When a neutral Ag-site vacancy in Ag2Cu7 (No. 162) (supercell size: 27 atoms) is calculated with r2SCAN meta-GGA, the mean outward shift of the defect site's first shell of neighbours is -0.055 Å and the largest shift of a host atom is 0.271 Å.